Simulation summary

r2SCAN meta-GGA gives cubic Rh₇Sn (Fm3̄m) a net magnetic moment μ of 0.00 μB/atom.
r2SCAN meta-GGA gives tetragonal BaNi₈P₄ (I4/m) a net magnetic moment μ of 0.00 μB/atom.
r2SCAN meta-GGA gives tetragonal Ti₄NbN₄ (I4/m) a net magnetic moment μ of 0.00 μB/atom.
r2SCAN+U predicts that monoclinic Cu₅(SeO₃)₄Cl₂ (P2₁/c) has a net magnetic moment μ of 0.00 μB/atom.
r2SCAN meta-GGA predicts that cubic PaSc₃Os₄ (Im3̄m) has a net magnetic moment μ of 0.00 μB/atom.
r2SCAN meta-GGA predicts that monoclinic Zn₂Si₂As₃P (C2) has a net magnetic moment μ of 0.00 μB/atom.
r2SCAN+rVV10 predicts that Zr2N2S (P63/mmc) has a net magnetic moment μ of 0.00 μB/atom.
r2SCAN meta-GGA gives CaCu3Ge2 (C2/m) a net magnetic moment μ of 0.00 μB/atom.
r2SCAN meta-GGA predicts that monoclinic Ca₃Cr₂Si₄O₁₄ (C2/c) has a net magnetic moment μ of 0.00 μB/atom.
r2SCAN meta-GGA gives cubic Ti₆Al₂H (Fm3̄m) a net magnetic moment μ of 0.00 μB/atom.
r2SCAN meta-GGA gives Rb3MgH5 (I4/mcm) a net magnetic moment μ of 0.00 μB/atom.
r2SCAN+U gives orthorhombic Zn₂VO₄ (Imma) a net magnetic moment μ of 0.00 μB/atom.
r2SCAN meta-GGA predicts that ullmannite-type NiSbSe has a net magnetic moment μ of 0.00 μB/atom.
r2SCAN meta-GGA predicts that hexagonal Sc₄GaS₃ (P6₃/mmc) has a net magnetic moment μ of 0.00 μB/atom.
rev-vdW-DF2 predicts that rhombohedral Cs₂Li₂As (R3̄m) has a net magnetic moment μ of 0.00 μB/atom.
r2SCAN meta-GGA predicts that orthorhombic La₂Au (Pnma) has a net magnetic moment μ of 0.00 μB/atom.
r2SCAN+rVV10 predicts that trigonal WTeS (P3̄m1) has a net magnetic moment μ of 0.00 μB/atom.
r2SCAN meta-GGA gives Y2MgZn3 (P-3m1) a net magnetic moment μ of 0.00 μB/atom.
r2SCANh predicts that orthorhombic CaGa₂Se₄ (Fddd) has a net magnetic moment μ of 0.00 μB/atom.
r2SCAN meta-GGA gives rhombohedral Fe₈Al₂Si (R3̄m) a net magnetic moment μ of 1.70 μB/atom.
HSE06+D3 gives monoclinic AsTeSe (C2/m) a net magnetic moment μ of 0.00 μB/atom.
r2SCAN meta-GGA gives tetragonal Ga₁₁S₁₆ (P4̄m2) a net magnetic moment μ of 0.00 μB/atom.
r2SCAN meta-GGA gives rhombohedral CaTeO₃ (R3̄) a net magnetic moment μ of 0.00 μB/atom.
r2SCAN+U+rVV10 predicts that rhombohedral Li₂MoBr₆ (R3̄) has a net magnetic moment μ of 0.22 μB/atom.
r2SCANh predicts that Ho2Sn2O7 (Fd-3m) (remark: 4f moments left out) has a net magnetic moment μ of 0.00 μB/atom.
r2SCAN meta-GGA predicts that ruarsite (RuAsS) has a net magnetic moment μ of 0.00 μB/atom.
HSEsol predicts that tetragonal Zn₅SeS₄ (I4̄) has a net magnetic moment μ of 0.00 μB/atom.
r2SCAN meta-GGA gives ScCuIn (P63/mmc) a net magnetic moment μ of 0.00 μB/atom.
r2SCAN meta-GGA predicts that Cu2TiTe3 (C2/m) has a net magnetic moment μ of 0.00 μB/atom.
r2SCANh gives monoclinic TlTaO₄ (P2/c) a net magnetic moment μ of 0.00 μB/atom.
r2SCAN meta-GGA gives orthorhombic MoAlGe (Fdd2) a net magnetic moment μ of 0.00 μB/atom.
r2SCAN+rVV10 gives Hf₂AlN MAX phase (P6₃/mmc) a net magnetic moment μ of 0.00 μB/atom.